First-principles data

crystal, symmetry, system, theory, energy to create one oxygen vacancy on a crystal facet [eV]
BaBi2O6, "P-31m, #162", -, DFT-r2SCAN, -0.53
Mg30CoMnO32, P4/mmm, -, r2SCAN+U, 6.32
GeO3Zn ilmenite, -, "element: O, face: (0 1 2)", DFT-r2SCAN, 2.97
wolframite-type MgWO4, P2/c, -, r2SCAN+U, 5.39
In2Mo3O12, "Pbcn, #60", -, DFT-r2SCAN, 4.06
Ca2O8SrV2, "R-3, #148", -, r2SCAN+U, 4.58
O9TiV3, "Cc, #9", -, r2SCAN+U, 2.34
Sr2GdMoO6, P21/c, -, r2SCAN+U, 3.72